First-principles data

crystal	symmetry	case	functional	remark	ionization energy [eV]	experiment
marcasite-type OsP<sub>2</sub>	-	(010) surface, 11.8 Å film	r2SCAN	-	5.56	-
CsBiF<sub>6</sub>	-	slab cut parallel to the (11-20) plane, about 8 Å thick, with Br for the outermost F	PBEsol	-	7.69	-
Li2BiNbO6	R-3	(11-20) surface, 5.3 Å film	PBE	-	6.73	-
monoclinic Sc<sub>2</sub>TiSiO<sub>7</sub>	Cm, monoclinic	(010) surface, 13.0 Å film	PBE	-	6.24	-
rock-salt AlN	-	(001) surface, 4.0 Å film	PBEsol	-	5.02	AlN (P63mc): ionisation energy 9.5 eV (air-exposed epitaxial film, unchanged after sputter and anneal, synchrotron ARUPS)
InGaAl2N4	I-4	(100) surface, 6.8 Å film	PBEsol	-	4.78	-
geikielite (MgTiO<sub>3</sub>)	-	(0001) surface, 4.6 Å film	PBEsol	-	5.02	-
trigonal InGaAlAs<sub>3</sub>	P3m1, trigonal	(11-20) surface, 6.2 Å film	HSE06	-	5.50	-
rhombohedral Be<sub>3</sub>ZnS<sub>2</sub>Te<sub>2</sub>	R3m, rhombohedral	(11-20) surface, 7.7 Å film	HSE06	-	6.03	-
hexagonal AlInO<sub>3</sub>	P6<sub>3</sub>/mmc, hexagonal	(10-10) surface, 11.4 Å film	r2SCAN	-	5.71	-
rhombohedral ordered Sn<sub>0.25</sub>Ge<sub>0.75</sub>	R3m, rhombohedral	(11-20) surface, 10.6 Å film, hydrogen-capped	RPBE	-	4.38	-
rock-salt CsF	Fm-3m, cubic	(110) surface, 12.8 Å film	RPBE	-	5.00	-
In3Al2As4Sb	Cm	(010) surface, 8.5 Å film	optB88-vdW	-	5.22	-
MoS<sub>2</sub>	-	2D sheet	PBE	-	5.96	-
BiSbIBr5	-	sheet	PBE	doubtful	6.81	-
InP	-	slab cut parallel to the (110) plane, about 8 Å thick	PBEsol	-	5.25	-
Al2Si2O7	-	(001) film, about 9 Å thick (on the ordered crystal's own axes), with In for the outermost Al	PW91	-	4.98	-
zinc-blende AlAs	F-43m, cubic	(110) surface, 10.0 Å film	vdW-DF	-	5.34	AlAs (F-43m): ionisation energy 6 eV
monoclinic MgSiO<sub>3</sub>	C2/m, monoclinic	(100) surface, 12.6 Å film	PBE	-	7.70	-
rutile-type SiO<sub>2</sub>	-	(001) surface, 9.4 Å film	PBE	-	6.68	SiO2 (amorphous): ionisation energy 9.4 eV
hexagonal-diamond Ge	-	(10-10) surface, 13.9 Å film, hydrogen-capped	HSE06	-	4.60	-
Zn6SeTe5	C2	(100) surface, 6.4 Å film	PBEsol	-	5.32	-
Ga3PAs2	Imm2	(010) surface, 11.8 Å film	PBEsol	-	5.00	-
lime (CaO)	-	(110) surface, 13.3 Å film	LDA	-	3.94	-